{"compound": "Mo replacing one Ni atom at a depth of 0.7 Å in Ni-terminated δ-Ni2Si(100)", "system": "crystal axes b, a, c in order of increasing length", "method": "BEEF-vdW on rescaled rev-vdW-DF2 geometries", "remark": "the same calculation in rev-vdW-DF2 missed its lab check on pure metals; the clean slab may be magnetic", "Mo-for-Ni substitutional energy E_subst (reference states: pure solid Mo, pure ferromagnetic solid Ni) [eV]": 1.90}
{"compound": "non-crystalline Ga2O3", "system": "Ga atom (neighbours O at 1.94, 1.95, 1.95 and 2.05 Å; H at 1.62 Å; nearest metal Ga at 2.93 Å; 1.62 Å from the defect) at an O vacancy holding one H (charge -1; as H on metal; the missing O was bonded to 3 Ga; nearest metals Ga at 1.6 Å, Ga at 1.9 Å, Ga at 2.4 Å, Ga at 3.2 Å and Ga at 3.5 Å)", "method": "HSE06 ΔSCF on r2SCAN geometries", "remark": "not checked against measurements; a learned potential made the glass; metals trap two of the electrons, and in HSE06 such forms are almost never as stable as charge +1; without the cell's charged background, about 0.2 eV higher per unit of positive charge", "Ga 2p core-level shift (CLS) from the mean Ga binding energy in the pristine film [eV]": 0.16}
{"compound": "SOCl⁺ + Cl + 2e⁻ channel in electron ionization of gaseous SOCl2", "method": "r2SCAN-D4//ωB97X-D3(BJ)", "remark": "not checked against measurements", "Eth (thermochemical, 0 K) [eV]": 11.85}
{"compound": "intermediate of the gas-phase reaction Al(CH3)3 + Si(OH)3(Si(OH)3) → Al(Si(OH)3)(CH3)2 + Si(OH)3(CH3)", "system": "singlet, whose only reacting bonds are the old Si-Si and the new Si-C; second reactant: a molecular model of an oxygen vacancy, which is an Si-Si bond; surface modeled: silica", "method": "r2SCAN-D4//ωB97X-D3(BJ)", "remark": "not checked against measurements", "relative enthalpy at 298 K (vs. separated reactants) [kJ/mol]": -86.4}
{"compound": "gaseous Ge(OAc)2", "system": "name: bis(acetato)germanium", "method": "ωB97X-D3(BJ)", "charge on the Ge atom from Hirshfeld population analysis (HPA) [e]": 0.38, "Hirshfeld charge on each acetato ligand [e]": -0.19}
{"compound": "polar orthorhombic (Pca2_1) Hf0.5Zr0.5O2, Y on 6.25% of cation sites, Ge on 3.12% of cation sites, compensating O vacancies on 1.56% of O sites", "system": "unstressed, disorder represented by a single Zr15Hf14Y2GeO63 quasirandom cell", "method": "r2SCAN+rVV10", "mass density [g/cm^3]": 7.871, "effective polar vibrational mode frequency [cm-1]": 293}
{"compound": "gaseous TaCl3(NMe2)", "system": "name: trichloro(dimethylamido)tantalum", "method": "ωB97M-V//ωB97X-D3(BJ)", "remark": "not checked against measurements; a ground state's spin is unsure; spin-contaminated", "EA_adiab [eV]": 1.14, "VDE of the anion [eV]": 1.76}
{"compound": "gaseous MgCp2", "system": "name: bis(cyclopentadienyl)magnesium", "method": "ωB97M-V without VV10//ωB97X-D3(BJ)", "electric dipole moment [D]": 0.00}
{"compound": "InAs (F-43m) with Cd on 1.56% of the In sites (2.8×10²⁰ cm⁻³)", "system": "periodic array of neutral dopants, at the undoped r2SCAN+rVV10 lattice, no spin-orbit coupling", "method": "DFT (r2SCAN)", "remark": "not checked against measurements", "depth of the Fermi level below the VBM [eV]": 0.113, "depth of EF below the CB edge [eV]": 0.232}
{"compound": "gas-phase reaction Ga(iPr)3 + H2O → Ga(iPr)2(OH) + C3H8", "method": "PBE0-D3(BJ)", "remark": "not checked against measurements; the barrier from the reactants' complex may be much higher", "ΔH‡ (298 K), one step, relative to separated reactants [kJ/mol]": 30.2, "ΔS‡ (298 K, 1 bar), one step, relative to separated reactants [J/(mol K)]": -154}
{"compound": "pristine TiN(100)", "system": "Xe atom (bonded to Ti of the surface) of reacted XeF2 (split into Xe (on Ti) and 2 × F (on Ti)), surface coverage 0.86 nm⁻²", "method": "r2SCAN on r2SCAN+rVV10 geometries", "remark": "other products may be lower", "ground-state q_Bader(Xe) [e]": 0.03}
{"compound": "otherwise H-covered Si(001)-2×1 with rebonded SB steps", "system": "reaction Si3H8(g) → Si2H5* + SiH3* (dissociative adsorption) at the two atoms of the upper terrace's last dimer (bare Si and bare Si), 4.73 nm² cell", "method": "RPBE//r2SCAN+rVV10", "remark": "r2SCAN+rVV10 missed its lab check on barriers", "activation energy from the adsorbed state [eV]": 0.27, "ETS − E(separated reactants) [eV]": 0.62, "reverse barrier [eV]": 2.35, "overall energy barrier (largest rise from any state to a later one) [eV]": 0.62}